{"formula": "trigonal ZrTe2 (0001)/cubic GaP (111)B", "xc": "r2SCAN+rVV10", "smallest cross-interface atomic separation [Å]": 2.64, "interface dipole [eV]": 0.0670}
{"formula": "fcc Al (100)/orthorhombic Ag2SiO3 (001)", "xc": "r2SCAN+rVV10", "smallest cross-interface atomic separation [Å]": 1.86, "interface dipole [eV]": -0.860}
{"formula": "cubic AuZn (111)/orthorhombic InS (010)", "xc": "r2SCAN+rVV10", "smallest cross-interface atomic separation [Å]": 2.24, "interface dipole [eV]": -1.78}
{"formula": "orthorhombic PtSi (100)/orthorhombic MoO3 (100)", "xc": "r2SCAN+rVV10", "smallest cross-interface atomic separation [Å]": 1.60, "interface dipole [eV]": -1.47}